{"formula": "amorphous InGaZnO₄ generated with a cooling rate of 3 K/ps", "case": "O atom (bonded to 1 In, 1 Ga and 2 Zn; to 1 In, 1 Ga and 1 Zn without the defect; 3.87 Å from the defect) at an O vacancy holding two H (charge +2; as one H on metal and a hydroxyl; the missing O was bonded to 2 In, 1 Ga and 1 Zn; nearest metals Ga at 1.9 Å, Zn at 2.1 Å, In at 2.3 Å, In at 2.5 Å and Zn at 3.3 Å)", "xc": "HSE06 on r2SCAN geometries", "remark": "such values missed their lab check; a learned potential made the glass; the sign means little, as η is near 1", "¹⁷O C_Q [MHz]": 4.33}
{"formula": "amorphous In-Ga-Zn oxide (In:Ga:Zn = 2:1:1)", "case": "O atom (bonded to 2 In, 1 Ga and 1 Zn; to 2 In and 1 Ga without the defect; 3.88 Å from the defect) at an O vacancy (charge 0; the missing O was bonded to 1 In, 1 Ga and 1 Zn; nearest metals Ga at 1.5 Å, In at 1.7 Å, Zn at 2.0 Å, Ga at 3.1 Å and Zn at 3.5 Å)", "xc": "r²SCAN", "remark": "such values missed their lab check; a learned potential made the glass", "¹⁷O C_Q [MHz]": 3.90, "asymmetry parameter of the nuclear quadrupole interaction": 0.45}
{"formula": "a-InGaO (In:Ga = 3:1)", "case": "O atom (bonded to 2 In and 1 Ga; 3.96 Å from the defect) at an O vacancy (charge +2; the missing O was bonded to 3 In; nearest metals In at 2.3 Å, In at 2.4 Å, In at 2.5 Å, In at 2.8 Å and Ga at 3.7 Å)", "xc": "HSE06 on r2SCAN geometries", "remark": "such values missed their lab check; a learned potential made the glass", "¹⁷O C_Q [MHz]": 4.26}
{"formula": "amorphous In-Zn oxide (In:Zn = 1:1)", "case": "O atom (bonded to 3 In and 1 Zn; 3.29 Å from the defect) at interstitial H (charge -1; as a hydroxyl; nearest metals Zn at 2.4 Å, Zn at 2.6 Å, Zn at 2.7 Å, Zn at 2.7 Å and Zn at 2.9 Å)", "xc": "r²SCAN", "remark": "such values missed their lab check; a learned potential made the glass; it may ionize in a larger cell; metals trap two of the electrons, and in HSE06 such forms are almost never as stable as charge +1; includes a lasting rearrangement of the glass", "¹⁷O C_Q [MHz]": 2.04, "asymmetry parameter of the nuclear quadrupole interaction": 0.63}
{"formula": "amorphous In-Zn oxide (In:Zn = 1:3)", "case": "O atom (bonded to 1 In and 3 Zn; 3.82 Å from the defect) at an O vacancy (charge 0; the missing O was bonded to 1 In and 3 Zn; nearest metals Zn at 1.4 Å, Zn at 1.8 Å, In at 2.0 Å, Zn at 2.5 Å and Zn at 3.1 Å)", "xc": "r²SCAN", "remark": "such values missed their lab check; a learned potential made the glass; the structure isn't a minimum in HSE06", "¹⁷O C_Q [MHz]": 5.37, "asymmetry parameter of the nuclear quadrupole interaction": 0.82}
{"formula": "In-Ga-Zn oxide (amorphous, 3:1:2 metal atomic ratio)", "case": "O atom (bonded to 2 In and 1 Zn; 3.11 Å from the defect) at interstitial H (charge +1; as a hydroxyl; nearest metals Zn at 2.4 Å, In at 2.5 Å, In at 2.7 Å, Ga at 3.0 Å and In at 3.0 Å)", "xc": "r²SCAN", "remark": "such values missed their lab check; a learned potential made the glass", "¹⁷O C_Q [MHz]": 4.66, "asymmetry parameter of the nuclear quadrupole interaction": 0.88}
{"formula": "In-Ga-Zn oxide (amorphous, 4:1:1 metal atomic ratio)", "case": "O atom (bonded to 2 In and 1 Ga; to 3 In and 1 Ga without the defect; 3.33 Å from the defect) at an O vacancy holding one H (charge -1; as H on metal; the missing O was bonded to 3 In and 1 Ga; nearest metals In at 1.6 Å, In at 1.7 Å, In at 2.5 Å, In at 3.3 Å and In at 3.4 Å)", "xc": "HSE06 on r2SCAN geometries", "remark": "such values missed their lab check; a learned potential made the glass; it may ionize in a larger cell; metals trap two of the electrons, and in HSE06 such forms are almost never as stable as charge +1", "¹⁷O C_Q [MHz]": -2.99}
{"formula": "amorphous In-Zn oxide (In:Zn = 1:5)", "case": "O atom (bonded to 3 In and 1 Zn; 2.98 Å from the defect) at an O vacancy holding one H (charge +1; as H on metal; the missing O was bonded to 1 In and 3 Zn; nearest metals Zn at 1.9 Å, Zn at 2.0 Å, In at 2.4 Å, Zn at 2.8 Å and Zn at 3.1 Å)", "xc": "LAK on r2SCAN geometries", "remark": "such values missed their lab check; a learned potential made the glass", "¹⁷O C_Q [MHz]": 2.92}